Computed values

Q: What does r²SCAN give for the Va(Se)[0] defect in Y4SiSeS2 (space group P2/m) (32 atoms per supercell, pure elements as reference)?
A: The ΔE_f is 4.55 eV.

Task: estimate the HSE result for the Va(Sb)[0] defect in YLaSbO2 (space group I4mm) (25 atoms per supercell, pure elements as reference) (remark: doubtful: it includes the strain energy of another functional's geometry).
Answer: ΔE_f 1.00 eV

Task: estimate the r²SCAN+D3(BJ) result for a neutral La vacancy in SrLaPt2P2 (space group P63/mmc) (36-atom cell, from the pure elements).
Answer: ΔE_f 5.73 eV

Task: estimate the PET-OMAD-S (machine-learned potential) result for the Va(Zn)[0] defect in ZnCaSbH (space group P3m1) (36 atoms per supercell, pure elements as reference).
Answer: ΔE_f 1.43 eV